KNaNi2O4 (C2/m)
functional: r2SCAN+U
volume: 11 Å³/atom